First-principles data

Formula  Space group  Functional  Bulk modulus K [GPa]
AlCuTa2  I4/mmm  DFT-PBEsol  179
Hf2Mo3Ta  Cmm2  PET-OMAD-S (machine-learned potential)  164
AlAs4GaIn2  P-4m2  PET-OMAD-S (machine-learned potential)  59
Cr2MoV2  Amm2  MACE-MPA-0 (machine-learned potential)  262
F6FrRu  R-3m  HSE03  11
Al3InP4  Cm  PET-OMAD-S (machine-learned potential)  78
Al3Ga2NPAs3  Cm  PET-OMat-S (machine-learned potential)  76
BaLaPt2Zn2  P-3m1  DFT-PBEsol  69
Al3As3GaSb  Pmm2  DFT-HSE06  69
GaIrRhTi  I-4m2  PET-OMAD-S (machine-learned potential)  216
Cd2Mg2SeTe5Zn2  Pm  DFT-PBEsol  43
Ga6In2SSe7  P3m1  HSE06+D3(BJ)  36
Cl6LiMo  R-3  PET-OMat-S (machine-learned potential)  12
AsO8VY2  I-4m2  SevenNet-l3i5 (machine-learned potential)  123
Ti2TaRh  P4/mmm  DFT-PBEsol  181
C2HfTa  P4/mmm  DFT-PBEsol  301
Al3Au6Nb2Ta  Cmmm  PET-OMAD-S (machine-learned potential)  161
B2CdO6Pb  R-3  revPBE0  126
Si6Ti2W  C222  DFT-PBEsol  180
B2BaO3S3Zr  P1  DFT-HSE06  52
Se5Sn3Te  P3m1  rVV10  34
Mg2CuGaTe4  I-42m  DFT-PBEsol  45
In3LaPt  I4mm  MACE-MPA-0 (machine-learned potential)  69
GeN8Si3Zn4  P1  DFT-PBEsol  201